DFT results

compound & symmetry & case & method & computed band gap [eV] \\
\hline
TaIr5 & Cmmm & +1.5% biaxial strain in the (001) plane, other dimensions held & HSE06 & 0.00 \\